Calculated properties

[MS-PBEl] (10-10) Au3Ag3Al2 surface (P-62m, no. 189), 18.8 Å thick layer: DOS within ~0.2 eV of E_F = 0.272 states/eV per atom
[HSE06+D3(BJ)] MoW3ReS9Te (Cm, no. 8): largest atomic spin magnetic moment = 0.703 μB, enthalpy of mixing ΔH_mix from the Cm end members Mo4ReS9Te and W4ReS9Te = 1.564 meV atom⁻¹